Simulation summary

Calculations on AgIn₃Mg₄ [P4/mmm] with DFT (r2SCAN) yield a Vzz at the Ag nucleus of 3.33 ×10²¹ V/m² and an asymmetry parameter η of the Ag EFG tensor of 0.00.
Calculations on CoFe₂ [C2/m] with DFT (r2SCAN) yield a Vzz at the Co nucleus of -1.35 ×10²¹ V/m², an asymmetry parameter η of the Co EFG tensor of 0.01, a Co quadrupolar coupling magnitude of 13.7 MHz and a Co NQR frequency ν_NQR (highest line) of 2.93 MHz.
Calculations on TaW₇ [P4/mmm] with DFT (r2SCAN) yield a Vzz at the Ta nucleus of 1.28 ×10²¹ V/m², an asymmetry parameter η of the Ta EFG tensor of 0.00, a Ta quadrupolar coupling magnitude of 97.8 MHz and a Ta NQR frequency ν_NQR (highest line) of 21.0 MHz.
Calculations on YSc8 [I4/mmm] with DFT (r2SCAN) yield a Vzz at the Y nucleus of -0.26 ×10²¹ V/m² and an asymmetry parameter η of the Y EFG tensor of 0.00.
Calculations on AlNi₂O₄ [Imma] with r2SCAN+U yield a Vzz at the Al nucleus of 0.82 ×10²¹ V/m², an asymmetry parameter η of the Al EFG tensor of 0.57, an Al quadrupolar coupling magnitude of 2.91 MHz and an Al NQR frequency ν_NQR (highest line) of 0.826 MHz.
Calculations on Rb3K3Se4S2 [P-62m] with r2SCAN+rVV10 yield a Vzz at the Rb nucleus of 0.55 ×10²¹ V/m², an asymmetry parameter η of the Rb EFG tensor of 0.45, a Rb quadrupolar coupling magnitude of 1.76 MHz, a Rb NQR frequency ν_NQR (highest line) of 0.912 MHz, a Vzz at the K nucleus of 0.111 ×10²¹ V/m² and an asymmetry parameter η of the K EFG tensor of 0.68.
Calculations on perovskite rubidium manganese trifluoride [Pm-3m] with r2SCAN+U yield a Vzz at the Rb nucleus of 0.00 ×10²¹ V/m², a Vzz at the Mn nucleus of 0.00 ×10²¹ V/m², a Vzz at the F nucleus of 6.41 ×10²¹ V/m² and an asymmetry parameter η of the F EFG tensor of 0.00.
With DFT (r2SCAN), we obtain for NNbTiZr₂ [P4/mmm] a Vzz at the Zr nucleus of -9.46 ×10²¹ V/m², an asymmetry parameter η of the Zr EFG tensor of 0.14, a Zr quadrupolar coupling magnitude of 40.3 MHz, a Zr NQR frequency ν_NQR (highest line) of 12.0 MHz, a Vzz at the Ti nucleus of -10.4 ×10²¹ V/m² and an asymmetry parameter η of the Ti EFG tensor of 0.00.
With DFT (r2SCAN), we obtain for BaAg2AuZn [Imm2] a Vzz at the Ba nucleus of 3.09 ×10²¹ V/m², an asymmetry parameter η of the Ba EFG tensor of 0.31, a Ba quadrupolar coupling magnitude of 17.6 MHz, a Ba NQR frequency ν_NQR (highest line) of 8.95 MHz, a Vzz at the Zn nucleus of -1.44 ×10²¹ V/m² and an asymmetry parameter η of the Zn EFG tensor of 0.77.
With DFT (r2SCAN), we obtain for CaIr₂ScTa [I-4m2] a Vzz at the Ca nucleus of 1.15 ×10²¹ V/m², an asymmetry parameter η of the Ca EFG tensor of 0.00, a Ca quadrupolar coupling magnitude of 1.14 MHz, a Ca NQR frequency ν_NQR (highest line) of 0.244 MHz, a Vzz at the Sc nucleus of 3.89 ×10²¹ V/m² and an asymmetry parameter η of the Sc EFG tensor of 0.00.
Calculations on CeHgI₆ [P-31m] with r2SCAN+rVV10 yield a Vzz at the I nucleus of 28.7 ×10²¹ V/m², an asymmetry parameter η of the I EFG tensor of 0.71, an I quadrupolar coupling magnitude of 478 MHz and an I NQR frequency ν_NQR (highest line) of 133 MHz.
With DFT (r2SCAN), we obtain for Al₄Rh₅Sc [P4/mmm] a Vzz at the Sc nucleus of 0.26 ×10²¹ V/m², an asymmetry parameter η of the Sc EFG tensor of 0.00, a Sc quadrupolar coupling magnitude of 1.36 MHz and a Sc NQR frequency ν_NQR (highest line) of 0.292 MHz.